When a C atom (in a molecule with no bond to the surface; bonded to 3 H and C; one of 4 alike) of intact adsorbed Hf(NEtMe)4 on β-Si3N4(0001) surface with 6.0 NH2 and 6.0 NH groups per nm² (at a coverage of 0.67/nm²) is calculated with PBEsol ΔSCF on r²SCAN+rVV10 geometries (remark: its lab check passed, but had no case like this), the C 1s BE (vs. E_vac of the adsorbate-free surface, one-point calibration to experiment) is 289.61 eV.

We ran r²SCAN ΔSCF on r²SCAN+rVV10 geometries on a C atom (bonded to 3 H and Hf) of intact adsorbed HfCp2Me2 on dehydrated amorphous SiO2 surface exposing strained silicon atoms and bearing 1.4 free OH groups per square nanometer (at a coverage of 0.69/nm²) (remark: its lab check passed, but had no case like this; one small patch, and a learned potential made the glass; the surface is metastable, as it has a lower form; partly dissociated, with a bond stretched by over 18%; at best metastable, as a reacted form is lower) and found that its C 1s BE (vs. E_vac of the adsorbate-free surface, one-point calibration to experiment) is 289.99 eV.

When a C atom (bonded to O and Mo; one of 6 alike) of intact adsorbed Mo(CO)6 on hydroxylated (-111) surface of monoclinic HfO2 (2.3 terminal OH/nm², 2.3 bridging OH/nm², 2.3 H2O/nm²) (at a coverage of 0.76/nm²) is calculated with HSE06 ΔSCF on r²SCAN+rVV10 geometries (remark: its lab check passed, but had no case like this; less sure, as electrons probably drifted into a level that the hole pulls down), the C 1s BE (vs. E_vac of the adsorbate-free surface, one-point calibration to experiment) is 293.33 eV.

When a C atom (in C12H29N3Ta; bonded to N and 3 C) of the adsorbed product of the step O-H* + Ta(NtBu)(NEt2)3 → O-Ta(NtBu)(NEt2)2* + HNEt2 on hydroxylated monoclinic ZrO2(-111), with 4.5 bridging OH per nm² (coverage 0.75 per nm²) is calculated with PBEsol ΔSCF on r²SCAN+rVV10 geometries (remark: its lab check passed, but had no case like this; the product may have lower forms), the C 1s BE (vs. E_vac of the adsorbate-free surface, one-point calibration to experiment) is 290.38 eV.